diamond-cubic Ge, substitutional sulfur dopant complexed with hydrogen at an interstitial site, at the measured lattice, charge +1, C3v symmetry, local vibrational mode: the 3rd highest of 3, 2-fold degenerate by RPBE (remark: the cell may be too small) → harmonic wavenumber (64-site cell, one k-point) 305 cm-1
bond scission in (CH3)2NNH2* to give N(CH3)2* and NH2* on Rh(111) with a pre-existing PF3 adlayer of density 3.0 nm⁻², surface cell area 1.01 nm² by r²SCAN+rVV10//rev-vdW-DF2 (remark: the same calculation in rev-vdW-DF2 missed its lab check on clean surfaces' barriers; the layer rearranges into a higher form than its reference, and a lower one may exist; any barrier to entering the layer is left out; the slab's lower magnetic state isn't used) → energy of the transition state relative to the gas-phase reactant -1.50 eV
β-Si3N4(0001) with 6.0 NH2/nm² and 6.0 NH/nm², band of the N-H stretch of NH bonded to two Si (one mode per cell) at the reacting site after the step N-H* + HfCl4 → N-HfCl3* + HCl, cell area 1.5 nm² by r²SCAN+rVV10 (remark: the product may have lower forms) → mean length of the stretching bonds 1.013 Å, Cartesian force constant between the bond's two atoms (along the bond) 41.1 eV/Å²
wurtzite GaN in P63mc, Fe on Ga's site next to a vacancy of N, net spin 5 μB at charge +1 and 4 μB at charge 0 by HISS (remark: such values missed their lab check) → emission width at 0 K (electron capture at charge +1) 0.40 eV, emission width at 0 K (hole capture at charge 0) 0.40 eV
the reaction Ru(CH2CHCH2)2(cod)* + O* → Ru(cyclo[CCH2CH2CHCHCH2CH2CH])(CH2CHCH2)2* + OH* on Ru(0001) precovered with 7.5 O per nm², 1.59 nm² cell, cod: 1,5-cyclooctadiene by r²SCAN+rVV10//rev-vdW-DF2 (remark: the same calculation in rev-vdW-DF2 missed its lab check on clean surfaces' barriers; the barrier may be too high, as the path starts above the reactants' lowest state; the clean surface's cell may differ in width) → energy of the transition state less that on the clean surface, both relative to the gas 1.29 eV
O vacancy with added F near the amorphous HfO2/amorphous SiO2 interface, distance from interface 1 into the amorphous HfO2: 2.7 Å by HSE06 (remark: one site in one model; includes a wider rearrangement of the stack; not checked against measurements) → binding energy (positive if bound) relative to interstitial F 4.7 Å into the amorphous HfO2 (Fermi level at the CBM of amorphous HfO2) 0.53 eV
sapphire (Al2O3), carbon on the aluminum site, μ_tot(q = 0) = 1 μB, μ_tot(q = -1) = 0 μB by r2SCAN (remark: it has rearranged away from the named sites; such barriers missed their lab check, and real ones can be far lower) → classical capture barrier from the configuration-coordinate curves (electron capture at charge 0) 0.01 eV, Marcus capture barrier (electron capture at charge 0) 0.01 eV, Marcus capture barrier (hole capture at charge -1) 0.23 eV
LaF3(0001), ligand transfer F* + SiHCl(CH3)2 → H* + SiFCl(CH3)2, which hands H to a top La atom (originally bonded to 9 F), 1.33 nm² cell by HSE06-D3(BJ)//r²SCAN+rVV10 (remark: not checked against measurements) → adsorption energy before reaction (negative if bound) -0.67 eV, reaction energy (from the separated reactants to the separated products) 0.97 eV, reaction energy (from the separated reactants to the adsorbed products, before desorption) 0.21 eV, desorption energy of the gaseous product 0.76 eV